DFT results

Sc2Ir3Rh3B4 in P2/m, no. 10 by r2SCAN+SOC -> electronic DOS in a window of about ±0.4 eV centered on the Fermi energy 0.381 states/eV per atom
Zr4TiNbN6 in P3m1, no. 156, neutral Zr-on-Nb antisite defect, 48-atom supercell by HSE06 -> electronic DOS in a window of about ±0.4 eV centered on the Fermi energy 0.294 states/eV per atom
Ca2CoPtN in P4/mmm, no. 123 by r2SCAN+rVV10 (remark: doubtful: a missing or small moment may come from starting with too little spin, or none) -> electronic DOS in a window of about ±0.4 eV centered on the Fermi energy 0.482 states/eV per atom
Zr2MoB6 in P6/mmm, no. 191, Zr-site Sc, on 1 of 12 sublattice sites by LDA -> electronic DOS in a window of about ±0.4 eV centered on the Fermi energy 0.366 states/eV per atom
CoAl3 in P-1, no. 2, neutral Al vacancy (site 5 of 7), 32-atom supercell by SCAN+rVV10 -> electronic DOS in a window of about ±0.4 eV centered on the Fermi energy 0.361 states/eV per atom
Fe3Pt4Cu in P4/mmm, no. 123, Fe-site Mn (site 2 of 2), dopant: Mn, 16.7% by PBEsol -> electronic DOS in a window of about ±0.4 eV centered on the Fermi energy 0.849 states/eV per atom, spin polarisation in the vicinity of the Fermi level -11.88 %, M_tot per cell 19.47 μB, maximum spin magnetic moment on a single atom 3.130 μB
Hf10Ga6C in P-31m, no. 162 by HSE06 -> electronic DOS in a window of about ±0.4 eV centered on the Fermi energy 0.496 states/eV per atom
Sc4Pd2NiZn in R-3m, no. 166 by LDA -> electronic DOS in a window of about ±0.4 eV centered on the Fermi energy 0.777 states/eV per atom
Sr2NiAuAl4 in Pm, no. 6 by PBEsol -> electronic DOS in a window of about ±0.4 eV centered on the Fermi energy 0.456 states/eV per atom
Ru3IrCo3 in P3m1, no. 156, Co-site Fe (site 6 of 6), dopant: Fe, 16.7% by HSE06 -> electronic DOS in a window of about ±0.4 eV centered on the Fermi energy 0.524 states/eV per atom, spin polarisation in the vicinity of the Fermi level 0.98 %, M_tot per cell 14.88 μB, maximum spin magnetic moment on a single atom 3.370 μB
YPt2Ge in P63/mmc, no. 194, Pt-site Ni, on 1 of 16 sublattice sites by rev-vdW-DF2 -> electronic DOS in a window of about ±0.4 eV centered on the Fermi energy 0.417 states/eV per atom
Ca2MgPt4Al3 in P-4m2, no. 115 by r2SCAN+SOC -> electronic DOS in a window of about ±0.4 eV centered on the Fermi energy 0.395 states/eV per atom